Simulation summary

According to PET-OMat-S (machine-learned potential), the point defect P_{As} in YFe₄As₂ (P4₂/mnm) (1 out of 8) has an energy of substitution of -0.87 eV.

At the optPBE-vdW level, BaSrBi₂Cu₂S₆ (Amm2) shows a photon energy at which the absorption coefficient reaches 10 μm⁻¹ of 2.137 eV, a reflectance R at λ = 589 nm of 34.06 %, a n(589 nm) of 3.745, an extinction coefficient at 589 nm of 0.451, a n(193 nm) of 1.521 and an extinction coefficient at 193 nm of 1.934.

At the r2SCAN+rVV10 level, the Ga₃BNAs₃(010) surface (Cm) (t_film = 3.7 Å) shows an ionization potential of 5.55 eV.

According to r2SCAN+SOC, the (001) surface of Mg4In4Sn (I4/mmm) (8.8 Å film) has a work function Φ of 3.94 eV.